Calculated properties

crystal & symmetry & case & functional & remark & highest-frequency Γ mode without LO–TO splitting [cm⁻¹] \\
\hline
K2AgSbO4 & I-4 & on the lattice of K2NaSbO4 & r²SCAN & without LO-TO splitting & 708 \\